Calculated properties

We ran DFT-HSE06 on LiFeTiO4 (#74) and found that its calculated minimum direct band gap is 3.12 eV.